DFT results

Formula, Symmetry, System, observed, Method, Remark, CBM depth below vacuum [eV]
(11-20) CdSrF4 surface, R-3m, 7.9 Å film, -, DFT-PBEsol, -, 2.6
Sb2STe2, R3m, "two-dimensional crystal, 2 layers", -, PBE0@PBE, doubtful, 4.9
(11-20) A-type scandium oxide surface, -, 10.1 Å film, -, DFT-r2SCAN, -, 1.5
wurtzite AlN, P63mc, "(10-10) surface, 13.5 Å film", "AlN (wurtzite, P63mc): electron affinity 1.9 eV (298 K)", HSE06+D3(BJ)-ATM, -, 2.4
defect stannite ZnIn2Se4, I-42m, "(101) surface, 10.5 Å film", -, PBE+D3, -, 4.7
(11-20) silver indium telluride surface, R-3m, 4.2 Å film, -, DFT-r2SCAN, -, 3.5
wurtzite GaSb, P63mc, "(10-10) surface, 15.2 Å film", GaSb (F-43m): electron affinity 4.06 eV (approximate value), r2SCAN+rVV10, -, 4.0
PtSnSe4, C2/m, "two-dimensional crystal, 2 layers", -, DFT-PBEsol, -, 4.8
hexagonal diamond (carbon), -, "(0001) facet, 10.4 Å film, hydrogen-capped", -, DFT-r2SCAN, -, 0.4
(11-20) lithium aluminum disulfide surface, P3m1, 7.5 Å film, -, HSE03, -, 3.2
Ga5P3As2, R3m, "(11-20) surface, 4.0 Å film", -, DFT-PBE, -, 3.7
(0001) hexagonal lanthanum oxide surface, -, 18.1 Å film, La2O3 (P-3m1): electron affinity 1.9 eV, DFT-r2SCAN, -, 1.3
(11-20) NaTlF2 surface, R-3m, 5.2 Å film, -, HSE06@PBE, -, 2.2
(1 0 0) AlLaTe3 surface, I-4m2, 8.8 Å film, -, DFT-PBEsol, -, 5.1
SnSSe, P6_3mc, "two-dimensional crystal, 2 layers", -, r2SCAN+D3(BJ), doubtful, 5.5
(0 1 0) Ba2Ge surface, Pnma, 10.9 Å film, -, DFT-PBE, -, 2.2